{"compound": "Al5ZnY6", "space_group": "Cmmm, No. 65", "method": "DFT-r2SCAN", "volume per atom [Å³ per atom]": 23.3}
{"compound": "Sn2In3Sr2", "space_group": "C2/m, No. 12", "method": "DFT-r2SCAN", "In 5s electron count per atom (filled states)": 1.4, "occupied In 5s band center relative to the Fermi level [eV]": -4.81, "In 5p electron count per atom (filled states)": 2.0, "occupied In 5p band center relative to the Fermi level [eV]": -2.60, "Sn 5s electron count per atom (filled states)": 1.5, "occupied Sn 5s band center relative to the Fermi level [eV]": -7.18}
{"compound": "vanadyl molybdate (VMoO5)", "space_group": "P1, No. 1", "method": "r²SCAN+U+rVV10", "average volume of vanadium atoms by Bader partitioning [Å3]": 7.2, "average volume of molybdenum atoms by Bader partitioning [Å3]": 9.3, "average volume of oxygen atoms by Bader partitioning [Å3]": 14.2}
{"compound": "KPaTiO5", "space_group": "C2/c", "method": "r²SCAN shifted to the HSE06 gap", "static index of refraction (electronic only)": 1.87, "optical permittivity ε_opt": 3.51, "refractive index at a wavelength of 589 nm": 1.91, "Δn (long-wavelength limit)": 0.050, "birefringence Δn at 589 nm": 0.054, "Vd": 34}
{"compound": "RbK2VSe4", "space_group": "I-42m", "method": "DFT-HSE06", "computed lowest direct bandgap [eV]": 1.96, "computed electronic band gap Eg with SOC included [eV]": 1.91}
{"compound": "Ga2Zn2Ag5", "space_group": "P-1, No. 2", "method": "DFT-r2SCAN", "C44 [GPa]": 23.6, "C55 [GPa]": 18.2, "C66 [GPa]": 14.0, "C14 [GPa]": -7.0, "C15 [GPa]": 5.0, "C16 [GPa]": 13.5}
{"compound": "Ni9Cr2Ti", "space_group": "P4/mmm, No. 123", "method": "DFT-r2SCAN", "optical reflectivity R at 450 nm [%]": 65, "optical reflectivity R at 550 nm [%]": 67, "optical reflectivity R at 633 nm [%]": 65, "optical reflectivity R at 650 nm [%]": 64}
{"compound": "CoGe", "space_group": "Pnma", "method": "DFT-r2SCAN", "principal component of the electric field gradient at the cobalt site [×10²¹ V/m²]": 3.92, "Co quadrupolar asymmetry parameter ηQ": 0.82, "magnitude of CQ(Co) [MHz]": 39.8, "highest zero-field quadrupole resonance frequency of the Co nuclei [MHz]": 7.92, "principal component of the electric field gradient at the germanium site [×10²¹ V/m²]": -8.40, "Ge quadrupolar asymmetry parameter ηQ": 0.47}